Simulation summary

The Te–vacancy pair ($\mathrm{V_{Si}}$–$\mathrm{Te_{Si}}$) in diamond cubic Si (charge 0, spin 1, about C3v symmetry, nucleus: Te with 3 Si at 2.60 Å, part of the defect, 3.53 Å from the atom with the most spin) was studied in HSE06 hybrid DFT (remark: the ground state is unsure; the isotropic part lacks core polarization; in a test radical the isotropic part was over 25% off the all-electron value), where its smallest-magnitude principal value of the ¹²⁵Te hyperfine tensor equals 104 MHz, its intermediate-magnitude principal value of the ¹²⁵Te hyperfine tensor equals 118 MHz and its ¹²⁵Te hyperfine coupling, principal component largest in absolute value equals 118 MHz.